DFT results

| Formula | Symmetry | System | Theory | Remark | Result |
|---|---|---|---|---|---|
| magnesium aluminium oxide spinel | - | Fe-for-Al substitution, site fraction 1/16 | DFT-PBEsol | - | net spin moment of the cell 5.001 μB; largest spin moment on one atom 4.014 μB |
| GaMnGe | P4/nmm | Sb-for-Ge substitution, site fraction 1/8 | DFT-r2SCAN | doubtful | net spin moment of the cell 25.61 μB |